DFT results

Task: estimate the HSE06 on r²SCAN geometries result for a Ga atom (bonded to 4 O at 1.81 to 1.89 Å) (the higher in coupling of 2 such) in a-InGaZnO (In:Ga:Zn = 1:3:2) (quenched, defect-free, sample ID 4) (remark: such values missed their lab check; a learned potential made the glass).
Answer: ⁷¹Ga quadrupolar coupling constant C_Q 19.8 MHz

Q: What does HSE06 on r²SCAN geometries give for an In atom (neighbours O at 2.10, 2.15, 2.16, 2.21, 2.24 and 2.28 Å; nearest metal Ga at 2.99 Å; 3.65 Å from the defect) at an O vacancy (charge +1; the missing O was bonded to 1 In, 1 Ga and 1 Zn; nearest metals Zn at 2.1 Å, In at 2.4 Å, Ga at 2.4 Å, Ga at 2.6 Å and Zn at 3.2 Å) in a-InGaZnO (In:Ga:Zn = 3:2:1) (remark: not checked against measurements; a learned potential made the glass; this method's Ga and In couplings were 30 to 70% too small in two measured radicals; the isotropic part lacks core polarization; this form is never the stable one in HSE06)?
A: The isotropic hyperfine interaction with the indium-115 nucleus is 43.9 MHz, the ¹¹⁵In A-tensor principal value (smallest by absolute value) is 42.7 MHz, the principal ¹¹⁵In hyperfine coupling constant of intermediate magnitude is 43.1 MHz and the principal ¹¹⁵In hyperfine coupling constant of greatest magnitude is 45.8 MHz.